DFT results

Calculations on Y3RhC4 (#71) with r²SCAN+rVV10 yield a calculated band gap of 0.00 eV.